At the HSE06 on r²SCAN geometries level, an In atom (neighbours O at 2.12, 2.18, 2.19, 2.24 and 2.37 Å; H at 1.79 Å; nearest metal In at 3.20 Å; 1.79 Å from the defect) at an O vacancy holding one H (charge -1; as H on metal; the missing O was bonded to 2 In and 1 Ga; nearest metals Ga at 1.6 Å, In at 1.9 Å, In at 2.4 Å, In at 3.1 Å and Ga at 3.1 Å) in amorphous In-Ga-O with In:Ga = 2:1 (remark: such values missed their lab check, which had only other elements; a learned potential made the glass; metals trap two of the electrons, and in HSE06 such forms are almost never as stable as charge +1) shows a ¹¹⁵In NMR quadrupolar coupling parameter C_Q of -248 MHz and an asymmetry ηQ of the quadrupole coupling tensor of 0.45. According to DD-r²SCAN, Zn on Ga's site next to a vacancy of Ga in InGaZnO4 in P2/m (with its cations ordered, net spin 1 μB at charge -1 and 0 μB at charge -2) (remark: one charge is never the lowest (negative U); the spin is unsure; the pair isn't bound at some charges; such values missed their lab check) has a vertical optical ionization energy, electron to the conduction band, initial charge state -2 of 2.88 eV and a vertical transition energy for radiative hole capture, initial charge state -2 of 1.20 eV. At the RPBE on r²SCAN geometries level, Re impurity in divanadium nitride in P-31m, no. 162 (element-rich limits at μi = μi(pure element) or where a vacancy formation energy reaches zero, other compounds neglected) (remark: not checked against measurements) shows a Q_int (equilibrium, V-rich, from the most stable site) of 5.85 eV and a Q_int (equilibrium, N-rich, from the most stable site) of 7.12 eV. At the harmonic transition-state theory on rev-vdW-DF2 level, the reaction Mo(cyclo[CCHCHCHCH])(Cp)* → Mo(Cp)* + cyclo[CCHCHCHCH]* on Mo/Si-terminated tetragonal MoSi2(110) (remark: this method missed its lab check on barriers; an adsorbate's ring lies on the surface, and has nearly left its metal; the saddle has no imaginary mode on a rigid slab) shows a log10 k_fwd (s⁻¹) at 200 °C of 5.1, a log10 k_fwd (s⁻¹) at 300 °C of 6.4 and a log10 k_fwd (s⁻¹) at 400 °C of 7.4. At the r²SCAN+rVV10//rev-vdW-DF2 level, the loss of one N atom from adsorbed N2O to the Mo(110) surface, leaving NO* and N*, at a N(CH3)2 precoverage of 4.5 per nm² (surface cell area 1.12 nm²) (remark: the same calculation in rev-vdW-DF2 missed its lab check on clean surfaces' barriers; an adsorbed state may be short-lived; it may split as it lands; the layer rearranges into a higher form than its reference, and a lower one may exist; no saddle, as the path falls straight to the products) shows a ΔE_max of the proposed path vs. adsorbed reactant of 0.41 eV. According to r²SCAN with HSE06 band edges, a Nb_Al center in gallium aluminum phosphide Ga3AlP4 in P-43m, no. 215 (ordered alloy) (remark: such peaks were too low in GaN) has a luminescence peak if a centre of charge +1 captures an electron radiatively of 1.46 eV. According to B3LYP-D4/C-PCM, the intermediate in the aqueous cleavage of the Si-C bond of Si(OH)3-C6H5 (a cluster model of a low-k film, as made or after a plasma) by HF (3 further explicit waters, etchant at 1 mol/L, direct path with no adduct; at this point: with the bond whole) has a distance between the central Si and the leaving C of 2.210 Å. According to PBEsol ΔSCF on r²SCAN geometries, the (S_N + Zn_Al) complex in w-aluminum nitride (charge 0, atom: Al with 3 N at 1.86 Å and 1 S at 2.23 Å, 2.2 Å from the defect) (remark: such values missed their lab check, which had only other elements) has a change in aluminum 2p binding energy from its perfect-crystal value of 0.18 eV. At the r2SCAN level, beryllium selenide in F-43m, no. 216 (under uniaxial tension along [100], all other stress components relaxed) (remark: not checked against measurements; in r2SCAN an instability sets in before the peak) shows an ε_eng at peak tensile stress of 50 %. At the DD-r²SCAN level, a Sb_Y center in cubic yttria in Ia-3, no. 206 (at the Y site with 6 O neighbors (average distance 2.28 Å), spin moment 0 μB in the +2 charge state and 1 μB in the +1 charge state) (remark: one charge is never the lowest (negative U)) shows a double donor level (2+/+) above Ev of 4.54 eV and a double donor level (2+/+) below Ec of 2.27 eV. At the rev-vdW-DF2 level, an ordered monolayer of the amine C12H27N (R-NH2 → RNH2*, R = dodecyl) on bare Nb(110) (4.34 molecules per nm², 1 per cell) (remark: not checked against measurements) shows a ΔE_rxn per molecule (vs uncoated surface + gas, negative if favourable) of -1.84 eV, a grafting energy per unit area from the vapour onto the ungrafted surface (negative = favourable) of -8.0 eV/nm² and a work function Φ of the uncoated substrate of 4.68 eV. According to r²SCAN+rVV10, the band of the Hf-O stretch of O bonded to Hf and Si (mixed with the symmetric Si-Cl stretch of Cl bonded to Si; skeletal bend at Si bonded to three Cl and O; one mode per cell) at the reacting site after the step Hf-O-H* + SiCl4 → Hf-O-SiCl3* + HCl (earlier: HfCl4 binds at O-H and loses Cl as HCl, then H2O replaces the grafted group's Cl with OH, releasing HCl (three times)) on α-cristobalite SiO2(101) with 4.9 single silanols per nm² (1.6 nm² cell) (remark: such values missed their lab check in r2SCAN+rVV10; the product may have lower forms) has a vibrational frequency in the harmonic approximation of 573 cm^-1 and a harmonic band position after H → D exchange of 579 cm^-1. At the RPBE ΔSCF on r²SCAN+rVV10 geometries level, a Cl atom (bonded to Al, and to Ni of the surface) of intact adsorbed AlMeCl2 on clean (010) face of orthorhombic NiSi (Pnma, shortest axis b) (at a coverage of 0.89/nm²) (remark: not checked against measurements; the thin slab distorts; the surface is metastable, as it has a lower form; at best metastable, as a reacted form is lower) shows a core-level Cl 2p3/2 binding-energy shift (relative to Cl bonded to Al in gaseous AlMeCl2, after adding the adsorbate-free surface's work function) of -2.31 eV. According to LAK on r²SCAN+rVV10 geometries, γ-InSe (R3m) with 3.12 % of the In atoms substituted by Zn, i.e. 5.3×10²⁰ Zn per cm³ (bulk layered crystal, periodic neutral dopants, site beside 3 Se and 1 In (lower half of its layer, along z), undoped r2SCAN+rVV10 lattice, site symmetry 3m, no SOC) (remark: not checked against measurements; another form is close in energy, and other methods may prefer it) has an EV − EF of 0.283 eV and an E_CBM − EF of 1.383 eV. At the harmonic transition-state theory on rev-vdW-DF2 level, the reaction Cu(acac)2* → Cu(acac)* + acac* on Al-terminated θ-CuAl2(001) precovered with 1.6 CH3CH(CH2)CH3 per nm² (1.83 nm² cell, acac: acetylacetonate) (remark: this method missed its lab check on clean surfaces' barriers; the surface itself rearranges; a bond is so stretched that an adsorbate may be little more than its pieces; the layer rearranges into a lower form than its reference; an adsorbed state may be short-lived; it may split as it lands; counts from the reactant's rearranged layer; may be too fast, as any rise to the separated fragments isn't counted) shows a log10 k_fwd (s⁻¹) at 200 °C of 12.0, a log10 k_fwd (s⁻¹) at 300 °C of 12.1 and a log10 k_fwd (s⁻¹) at 400 °C of 12.2. At the r2SCAN level, the (F_O + Zr_Sc) complex in bixbyite scandia (net charge -2, at the Sc lattice position having 6 O atoms 2.08 to 2.16 Å away) (remark: such values missed their lab check) shows an initial-state O 1s BE shift vs. pristine bulk (one atom, 3.3 Å from defect center) of -0.17 eV, an oxygen 1s initial-state core-level shift (CLS) in binding energy with respect to the pristine crystal, for the one atom with the lower value among 2 inequivalent types 3.5 Å from the center of the defect of -0.35 eV, an initial-state ΔEB(O 1s) w.r.t. perfect crystal (one atom at r = 3.5 Å from defect center, higher-valued of 2 site types at this r) of -0.13 eV, an initial-state O 1s BE shift vs. pristine bulk (one atom, 4.2 Å from defect center) of -0.41 eV, an initial-state O 1s BE shift vs. pristine bulk (one atom, 4.4 Å from defect center) of -0.21 eV and an initial-state O 1s BE shift vs. pristine bulk (one atom, 4.9 Å from defect center) of -0.63 eV.